First-principles data

HfNb2TiO8 (Pm), F substituting for O (site 1 of 8), 1 in 16
functional: HSE06
substitution energy: 1.02 eV

MoV2TaO6 (#1), substitutional F on the O site (site 2 of 2), 1 in 18
functional: HSE06
remark: doubtful: it includes the strain energy of another functional's geometry
substitution energy: 1.55 eV

In2B5N7 (#8), substitutional Al on the B site (site 4 of 5), 1 in 15
functional: r2SCAN
substitution energy: -0.84 eV

Nb2TiC2 (#15), substitutional Ag on the Ti site, 1 in 6
functional: OFR2
remark: doubtful: it includes the strain energy of another functional's geometry
substitution energy: 4.11 eV

Ga4BaO7 (#31), substitutional Ge on the Ga site (site 2 of 2), 1 in 16
functional: PET-OMat-S (machine-learned potential)
substitution energy: 0.90 eV

AlGaCaS4 (#15), substitutional Co on the Ga site, 1 in 6
functional: MACE-MPA-0 (machine-learned potential)
substitution energy: 1.77 eV

Sn3In (#139), substitutional Pb on the In site, 1 in 8
functional: r2SCAN+rVV10+SOC
remark: doubtful
substitution energy: 0.02 eV

AuCo2Sc5 (#69), substitutional Li on the Au site, 1 in 4
functional: HSE06
substitution energy: 2.28 eV

Bi2Ni3Se2 (#199), substitutional P on the Se site, 1 in 8
functional: PBEsol
substitution energy: 0.24 eV

ZnPdLa4 (#124), substitutional In on the Pd site, 1 in 4
functional: r2SCAN
substitution energy: 0.94 eV

copper aluminum selenide (#84), substitutional Zn on the Cu site, 1 in 8
functional: HSE06
remark: doubtful: the cell's symmetry or starting geometry may have kept it from a lower structure
substitution energy: 1.23 eV

chalcopyrite copper thiogallate, substitutional Sc on the Cu site, 1 in 10
functional: r2SCAN+rVV10
substitution energy: 0.18 eV

Hf3Si2 (P4/mbm), Zn substituting for Si, 1 in 12
functional: rMS-RPBEl
remark: doubtful: it includes the strain energy of another functional's geometry
substitution energy: 1.48 eV

Sc4Pt2NiZn (R-3m), Zr substituting for Sc (14-fold site), 1 in 16
functional: PBEsol
substitution energy: 0.50 eV

Co7Hf4Ge6 (#229), substitutional Ta on the Hf site, 1 in 8
functional: PET-MAD-S 1.6 (machine-learned potential)
substitution energy: 1.27 eV

In3Ga5Se5S3 (P3m1), P substituting for Se (site 5 of 5), 1 in 15
functional: BEEF-vdW
remark: doubtful: it includes the strain energy of another functional's geometry
substitution energy: 1.91 eV

chalcopyrite silver aluminum ditelluride, substitutional Mo on the Al site, 1 in 8
functional: HSE06
substitution energy: 3.09 eV

TaTiBa2O6 (#225), substitutional Mo on the Ta site, 1 in 4
functional: WC
remark: doubtful: it includes the strain energy of another functional's geometry
substitution energy: 2.73 eV

ilmenite-type zinc tin trioxide, substitutional Re on the Zn site, 1 in 8
functional: SevenNet-0+D3(BJ) (machine-learned potential)
substitution energy: 3.44 eV

Cu3Au-type Ni3Pt, substitutional Rh on the Ni site, 1 in 24
functional: r2SCAN+rVV10
remark: doubtful: it includes the strain energy of another functional's geometry
substitution energy: 0.18 eV

L12 InPt3, substitutional Ge on the Pt site, 1 in 24
functional: SevenNet-l3i5 (machine-learned potential)
substitution energy: 0.11 eV

HfBiCuS4 (#74), substitutional Zr on the Hf site, 1 in 4
functional: HSE06
substitution energy: -0.02 eV

IrSr3LiO6 (#167), substitutional Co on the Ir site, 1 in 4
functional: r2SCAN+rVV10
remark: doubtful: the run may have ended in a false, metastable or unconverged electronic or spin state
substitution energy: -0.35 eV

Co2HfSi2 (I4/mmm), Pt substituting for Co, 1 in 10
functional: LDA
remark: doubtful: it includes the strain energy of another functional's geometry
substitution energy: 0.18 eV